Calculated properties

## Br⁻ + AlI⁺ ion-pair channel of gas-phase AlBrI under electron impact
ωB97M-V//ωB97X-D3(BJ) results
remark: not checked against measurements
thermodynamic threshold (T = 0 K): 7.75 eV

## TiSi (space group Pnma), free-standing 0.5 nm thick (001) film, 8 atomic layers, both faces Si/Ti-terminated and cut 1.13 Å above the next Si/Ti layer, 300 K, current along [010]
RPBE on rescaled r2SCAN geometries results
remark: not checked against measurements
Sharvin conductance per width GSh/W at a Fermi-level offset of -0.2 eV: 3.87 G₀/nm
Sharvin conductance per width GSh/W at a Fermi-level offset of -0.1 eV: 4.72 G₀/nm
Sharvin conductance per width GSh/W at a Fermi-level offset of +0.1 eV: 4.74 G₀/nm
Sharvin conductance per width GSh/W at a Fermi-level offset of +0.2 eV: 4.42 G₀/nm

## Cu (space group Fm-3m), Mo solute atom at the (111) surface, unreconstructed vicinal (557), A-type steps, 12.4 Å terraces, Mo substituting for a step-edge Cu atom, one per 7.6 Å of step length
r2SCAN+rVV10 on rescaled PBEsol geometries results
remark: relaxed with another moment than this method's; a lower electronic state may be missing
Mo magnetic moment: 2.8 μB

## amorphous Si3N4 with 4.3 NH2 and 4.3 NH per nm², isopropanol adsorbed, 1.16 nm² cell, gas at 10 Pa
transition-state theory on r2SCAN+rVV10 results
remark: not checked against measurements; one patch of a glass that a learned potential made; the slab has a lower form
log10 of the equilibrium fractional coverage by the intact molecule at 250 °C, ignoring reactions: -4.6

## Ru (space group P63/mmc), Mo solute atom at the (0001) surface, non-reconstructed (01-19) vicinal with terraces of mean width 10.5 Å bounded alternately by A and B steps, Mo adatoms decorating the close-packed A step (square-faceted riser) at a line density of 1 per 8.1 Å
GGA-PBEsol results
Δz above the unrelaxed step-edge atoms: -0.23 angstrom
lateral distance from the unrelaxed step edge (positive towards the lower terrace): 2.20 angstrom
d_min(Mo-Ru): 2.40 angstrom

## (0001) face of bare cobalt, ordered monolayer of the carboxylic acid C12H24O2 (R-COOH → RCOO* + ½ H2, R = undecyl)
optB88-vdW on rev-vdW-DF2 geometries results
remark: this kind of calculation missed its lab check
surface coverage that minimizes the energy per molecule (out of 3.81, 4.76 and 5.44): 4.76 molecules/nm²

## wurtzite ZnO with Li on 25% of the cation sites and B on 25% of the cation sites, stress-free, one quasi-random Zn24Li12B12O48 cell
HSE results
remark: this method missed its lab check
theoretical Eg (counting any defect levels): 3.59 eV

## Na2Si2O5 (amorphous), reaction Si-O + H2O → Si-OH + H-O of one molecule with one Si-O bond, at one 1.63 Å bond picked as typical, with the attacked Si bonded to 4 O, and the leaving O to 2 Si and 1 Na at angles of 117° and 122° to the bond, in the product
r2SCAN+rVV10 results
remark: a learned potential made the glass; other bonds change too
partial charge of the attacked silicon from Bader analysis: 3.28 e
q_Bader(leaving O): -1.56 e
q_Bader(O of the molecule): -1.42 e
partial charge (Bader) on the transferred H: 0.68 e

## model SiOCH: methylated a-SiO2, 2.8 Si-CH3 nm⁻², 1.4 OH nm⁻², reaction Ru(tmm)(CO)3 → Ru(tmm)(CO)2* + CO (Ru(tmm)(CO)3 = tricarbonyl(trimethylenemethane)ruthenium) at a full inhibitor layer of bis(dimethylamino)dimethylsilane (bound by SiMe2(NMe2)2 + H* → SiC4H12N* + C2H7N; 0.7 per nm²), 1.45 nm² supercell, gas pressure 10 Pa
transition-state theory on ωB97M-V//r2SCAN+rVV10 results
remark: not checked against measurements; from a constrained structure, not a true saddle; one patch of a glass that a learned potential made; the constraint may raise the top; the slab may have a lower form; with estimated vibrations
log10 of the net turnover frequency in s⁻¹ at 150 °C, neglecting competing reactions: -25.4
log10 of the net turnover frequency in s⁻¹ at 250 °C, neglecting competing reactions: -20.7
log10 of the net turnover frequency in s⁻¹ at 350 °C, neglecting competing reactions: -17.4

## diamond-cubic Ge (space group Fd-3m), interstitial H, net spin 0 μB at charge +1 and 1 μB at charge 0
DD-r2SCAN results
remark: one charge is never the lowest (negative U); depends on the cell's size; such barriers missed their lab check, and real ones can be far lower
non-radiative electron-capture barrier by Marcus theory, starting from charge state +1: 0.17 eV

## dissociation of cyclo[CH2CH2CH2CHCH]* into cyclo[CH2CH2CHCHCH]* and H* on the Ni-terminated (100) slab of δ-Ni2Si (b < a < c)
RPBE//rev-vdW-DF2 results
remark: not checked against measurements
reaction energy for separately adsorbed reactants and products: 0.54 eV

## low-density amorphous InGaZnO4 (4.75 g/cm³), In atom (neighbours O at 2.10, 2.11, 2.15, 2.17 and 2.29 Å; nearest metal Zn at 3.02 Å; 2.97 Å from the defect) at interstitial H (charge +1; as a hydroxyl; nearest metals Ga at 2.5 Å, In at 2.8 Å, In at 2.9 Å, In at 3.0 Å and In at 3.0 Å)
LAK ΔSCF on r2SCAN geometries results
remark: not checked against measurements; a learned potential made the glass; includes a lasting rearrangement of the glass; without the cell's charged background, about 0.2 eV higher per unit of positive charge
core-electron binding energy shift ΔCEBE of In 3d from the In mean in the defect-free film: 0.53 eV

## a-GaF3, reaction Ga* + 3 F* + Sn(acac)2(g) → Ga vacancy + GaF2(acac)(g) + SnF(acac)(g) at a top Ga atom (originally bonded to 5 F), lateral cell area of 1.39 nm²
ωB97M-V//r2SCAN+rVV10 results
remark: r2SCAN+rVV10 missed its lab check on which materials etch; one site of one small amorphous model
overall reaction energy per atom removed: 1.72 eV

## bare (010) surface of NiSi (space group Pnma, b < a and b < c), surface Ni atom (bonded to 4 Si, and to N of the adsorbate; 0.1 Å above the adsorbate-free surface's top heavy atom) beside intact adsorbed N2O, 0.89 nm⁻² coverage
RPBE ΔSCF on r2SCAN+rVV10 geometries results
remark: its lab check passed, but had no case like this; the thin slab distorts; the surface is metastable, as it has a lower form; its calibration, in a metal, may not carry over; at best metastable, as a reacted form is lower; a bond of the surface opens
EB(Ni 2p3/2) (EF = 0, calibrated to one experimental line): 852.93 eV

## amorphous Ta2O5 with 4.7×10¹⁴ OH/cm², tricarbonyl(trimethylenemethane)ruthenium adsorbed on a full inhibitor layer of ethanol (bound by EtOH + OH* → C2H5O* + H2O; 4.7 per nm²), less one molecule per cell,, 1.27 nm² supercell, gas pressure 10 Pa
transition-state theory on HSE06-D3(BJ)//r2SCAN+rVV10 results
remark: not checked against measurements; one patch of a glass that a learned potential made; the slab has a lower form; with estimated vibrations
log10 of the equilibrium fractional coverage by the intact molecule at 250 °C, ignoring reactions: -7.6

## electron-attachment-induced cleavage of vapor-phase NbFCl3 into neutral NbCl3 and the atomic fluorine anion
PBE0-D3(BJ)//ωB97X-D3(BJ) results
remark: not checked against measurements
thermodynamic threshold (T = 0 K): 2.26 eV

## C_Ti defect at a depth of 0.6 Å in Si/Ti-terminated C54-TiSi2(131), off-site relaxation of C, indices for a cell with a < b < c
BEEF-vdW on rescaled rev-vdW-DF2 geometries results
remark: the same calculation in rev-vdW-DF2 missed its lab check on pure metals; metastable, as a structure with a displaced host atom lies lower
energy cost of replacing one titanium atom by carbon, relative to gaseous CH4 less 2 H2 and to solid titanium: 4.86 eV
E_segr from a like site at 4.6 Å depth to this site (negative if exothermic): -1.52 eV

## AlN (space group P63mc), periodically ordered alloy containing 1 As_N per 8 N lattice sites, hexagonal wurtzite, P3m1-symmetric Al8N7As cell with no net charge, shear deformation in the (10-10)[-12-10] system, otherwise stress-free
HSE06 on r2SCAN geometries results
remark: on a coarse k-mesh that may miss the band edges
band gap at the r2SCAN peak stress (highest occupied to lowest unoccupied level, zero if the solute adds carriers): 3.00 eV

## aqueous conversion of [Hf(H2NSO3)(OH)3(H2O)2] (distorted octahedral, singlet, ligand bound by 1 sulfuryl O) to [Hf(H2NSO3)(OH)3(H2O)3] (pentagonal bipyramidal, singlet, ligand bound by 1 sulfuryl O), balanced by liquid water; ligand, in any protonation state: sulfamate
r2SCAN-D4/SMD//B3LYP-D4 with no outer waters results
remark: not checked against measurements
change in standard Gibbs free energy at 25 °C: 26.2 kJ mol⁻¹

## the aqueous equilibrium [ZrF3(OH)(H2O)4] ⇌ [ZrF3(OH)2(H2O)]⁻ + 2 H2O + H⁺
ωB97M-V/C-PCM//B3LYP-D4 with no outer waters and a literature proton hydration energy results
remark: the same calculation in ωB97M-V/SMD missed its lab check
pK_a at 25 °C: -0.4

## amorphous In-Ga oxide (In:Ga = 1:1), O atom (bonded to 3 Ga; 3.92 Å from the defect) at interstitial H (charge -1; as H on metal; nearest metals Ga at 1.6 Å, Ga at 2.0 Å, Ga at 2.8 Å, In at 3.2 Å and In at 3.2 Å)
r²SCAN results
remark: not checked against measurements; a learned potential made the glass; usually not the lowest form at this charge; without the cell's charged background, about 0.2 eV higher per unit of positive charge; with the core hole its sign may differ
initial-state oxygen 1s core-electron binding energy minus its mean value in the film without defects: 0.23 eV
initial-state O 1s core-level binding energy shift relative to the same atom in the defect-free structure: -0.25 eV

## model native oxide of W: a-WO3, 4.1 OH nm⁻², trimethoxy(propyl)silane adsorbed, lateral cell area: 1.46 nm²
rev-vdW-DF2//r2SCAN+rVV10 results
remark: not checked against measurements; one patch of a glass that a learned potential made
molecular adsorption energy (negative if bound): -1.13 eV

## Al5Mo (space group R-3c), chlorine at the aluminum position, 12c sublattice of Al
r²SCAN results
relaxation volume in a 192-site supercell: 8.2 Å3
nearest defect atom–Al distance: 2.37 angstrom
distance of the Cl defect atom from the centre of its site: 0.62 angstrom

## bixbyite In2O3 (space group Ia-3), Li migration by the interstitial mechanism, path: the lowest for long-range travel, charge +1
HSE results
remark: not checked against measurements
diffusion energy barrier: 0.49 eV
ΔVm (> 0 if the migration barrier rises under compression): -0.8 Å3
dE_m/dε for in-plane biaxial strain, (001) plane (ε > 0 in tension, min. over orientations): 0 meV/%
maximum ∂Em/∂ε_biax over orientations, (001) plane, tensile strain positive: 16 meV/%
min. dE_m/dε over orientations (uniaxial stress ∥ [110], tensile ε > 0): -32 meV/%
(∂Em/∂ε)_max over orientations, uniaxial stress along [110], tension positive: 43 meV/%